Compound; Symmetry; Case; Method; Remark; Result
Ti2N (dititanium nitride); P4_2/mnm; one B atom captured by the Ti monovacancy, B coordinated by 1 N; r2SCAN meta-GGA; -; "vibrational energy ħω of B in the fixed host (lowest of three modes) 55 meV; vibrational energy ħω of B in the fixed host (middle of three modes) 57 meV; vibrational energy ħω of B in the fixed host (highest of three modes) 78 meV"
amorphous InGaZnO4 with 6.9 OH per nm²; -; band of the O-H stretch of hydrogen-bonded OH bonded to In and Zn (one mode per cell) at the reacting site before the step O-H* + AlMe3 → O-AlMe2* + CH4, 1.2 nm² cell; DFT (PBEsol); one small patch, and a learned potential made the glass; mean length of the stretching bonds 0.986 Å
reaction MoCp(CO)2(NO)* + O* → Mo(cyclo[CCHCHCHCH])(CO)2(NO)* + OH* on Mo(110) precovered with 11.4 O per nm²; -; supercell area of 1.75 nm²; r2SCAN+rVV10//rev-vdW-DF2; "the same calculation in rev-vdW-DF2 missed its lab check on clean surfaces' barriers; the layer has a lower arrangement that the search missed; the layer rearranges into a higher form than its reference, and a lower one may exist; the clean surface's cell may differ in width"; energy of the transition state less that on the clean surface, both relative to the gas 3.63 eV
decomposition of Si3H8* to SiH3SiH2SiH2* + H* over silicon-terminated tetragonal WSi2(112) with preadsorbed chlorine (8.0 atoms/nm²); -; supercell area of 1.24 nm²; rev-vdW-DF2; "this method missed its lab check on clean surfaces' barriers; the layer has a lower arrangement that the search missed; the surface itself rearranges; counts from the reactant's rearranged layer; the top may be too high, as its layer is in a higher form than the reactant's; may include a further rebuilding of the surface; any barrier to entering the layer is left out"; energy of the transition state relative to the gas-phase reactant 0.23 eV
monoclinic zirconia; -; Mn-on-Zr substitution, charge -1, spin 2, about C1 symmetry, nucleus: Zr with 7 O at 2.05 to 2.28 Å, 3.13 Å from the atom with the most spin; DD-PBE0 on HSE06 geometries; -; net spin on the atom (in its Voronoi cell) 0.004 electrons
gaseous Ir(Me-amd)(CO); -; name: carbonyl(N,N'-dimethylacetamidinato)iridium; G0W0@ωB97X-D3(BJ)//ωB97X-D3(BJ); not checked against measurements; "binding energy of occupied level 7 (counted from the highest, with levels of like energy grouped) 12.1 eV; binding energy of occupied level 8 (counted from the highest, with levels of like energy grouped) 12.3 eV; binding energy of occupied level 9 (counted from the highest, with levels of like energy grouped) 14.2 eV; binding energy of occupied level 10 (counted from the highest, with levels of like energy grouped) 14.6 eV; binding energy of occupied level 11 (counted from the highest, with levels of like energy grouped) 14.8 eV; binding energy of occupied level 12 (counted from the highest, with levels of like energy grouped) 14.9 eV"
gaseous CoCp(py); -; name: (cyclopentadienyl)(pyridine)cobalt; G0W0@ωB97X-D3(BJ)//ωB97X-D3(BJ); not checked against measurements; "binding energy of occupied level 7 (counted from the highest, with levels of like energy grouped) 7.8 eV; binding energy of occupied level 8 (counted from the highest, with levels of like energy grouped) 8.8 eV; binding energy of occupied level 9 (counted from the highest, with levels of like energy grouped) 9.0 eV; binding energy of occupied level 10 (counted from the highest, with levels of like energy grouped) 10.3 eV; binding energy of occupied level 11 (counted from the highest, with levels of like energy grouped) 11.2 eV; binding energy of occupied level 12 (counted from the highest, with levels of like energy grouped) 11.3 eV"
the aqueous cleavage of the Si-Si bond of SiH(SiH3)F-SiH3 (a cluster model of silicon) by OH⁻; -; 3 further explicit waters, etchant at 1 mol/L, associative path; r2SCAN-D4/SMD//B3LYP-D4; "this method missed its lab check; the change with temperature is unreliable"; log10 of the Eyring rate per bond in s⁻¹ (80 °C, 1 mol/L of etchant) 7.4
WC (tungsten carbide); P-6m2; P in an interstitial position, energetically most favorable site, P dislodges C and takes its place, 6 W and 9 C around P, host C moved off regular sites; r2SCAN meta-GGA; -; "vibrational energy ħω of P in the fixed host (lowest of three modes) 59 meV; vibrational energy ħω of P in the fixed host (middle of three modes) 62 meV; vibrational energy ħω of P in the fixed host (highest of three modes) 64 meV"
diamond cubic silicon; Fd-3m; Au-Ge pair (Au_Si–Ge_Si), charge 0, spin 3/2, about C3v symmetry, nucleus: Ge with 3 Si at 2.38 Å and 1 Au at 2.52 Å, part of the defect, 2.52 Å from the atom with the most spin; DD-PBE0 on HSE06 geometries; "the ground state is unsure; the isotropic part lacks core polarization"; "isotropic ⁷³Ge hyperfine coupling a -13.5 MHz; axial ⁷³Ge hyperfine coupling b (A∥ = a + 2b) -4.62 MHz"
solid Ca(C5Me5)2(C4H10O) (C4H10O has SMILES CCOCC); -; molecular crystal, space group P212121, 4 formula units per primitive cell, hypothetical packing copied from the Sr analogue, an ordered model of a disordered crystal; r2SCAN+rVV10//rev-vdW-DF2; the same calculation in rev-vdW-DF2 missed its lab check on differences between like compounds; "static sublimation energy (no vibrations) 149.2 kJ/mol; sublimation enthalpy at 298 K (estimated as the static energy minus 2RT) 144.3 kJ/mol"
cleavage of the Zr–O bond by H2SO4 in water for the Zr(OH)3-OZr(OH)3 cluster model of ZrO2; -; 3 additional explicit water molecules, 1 M preassociated etchant, incoming ligand binds to the metal first; ωB97M-V/SMD//B3LYP-D4; "this method missed its lab check; the metal has fewer neighbors than in many solids, so may react far more easily than its film; the metal may hold too few waters; ωB97M-V's barriers on metals are below measured ones; forms with a further bridge, which can be much lower, were left out"; "gas-phase electronic part of the Gibbs energy barrier at 25 °C 28.3 kJ/mol; continuum solvation part of the Gibbs energy barrier at 25 °C 26.4 kJ/mol; zero-point part of the Gibbs energy barrier at 25 °C -5.8 kJ/mol; thermal enthalpy part of the Gibbs energy barrier at 25 °C -1.6 kJ/mol; entropic (-TΔS) part of the Gibbs energy barrier at 25 °C 3.9 kJ/mol"
the reaction SiH(CH3)3* → Si(CH3)3* + H* on Ir(111) precovered with 7.8 Si per nm²; -; 1.03 nm² cell; optB88-vdW//rev-vdW-DF2; "the same calculation in rev-vdW-DF2 missed its lab check on clean surfaces' barriers; the clean surface's value is doubtful"; energy of the transition state less that on the clean surface, both relative to the gas 0.24 eV
Ge(110) with adsorbed H covering the rest of the surface; -; band of the Ge-H stretch of GeH bonded to three Ge (2 modes per cell) at the reacting site after the step GeH4(g) → GeH3* + H* (at two bonded surface atoms (bare Ge and bare Ge)), 1.4 nm² surface cell; r2SCAN+rVV10; "not checked against measurements; the product may have lower forms"; infrared intensity (per cell, field normal to the surface) 25 km/mol
the reaction Al(CH3)2Cl* → Al(CH3)2* + Cl* on Al/Sc-terminated Al3Sc(111) precovered with 7.7 Br per nm²; -; 1.16 nm² cell; r2SCAN+rVV10//rev-vdW-DF2; "the same calculation in rev-vdW-DF2 missed its lab check on clean surfaces' barriers; the saddle has no imaginary mode on a rigid slab; the saddle is mainly another motion than the bond's breaking"; activation barrier from the adsorbed reactant 1.00 eV
reaction Hf(N(CH3)2)2(NH2)(Cp)* → Hf(HN(CH3)2)(N(CH3)2)Cp(NH)* on Hf/N-terminated HfN(100); -; -; optB88-vdW//rev-vdW-DF2; "the same calculation in rev-vdW-DF2 missed its lab check; a much lower path may exist"; activation barrier from the adsorbed reactant 1.87 eV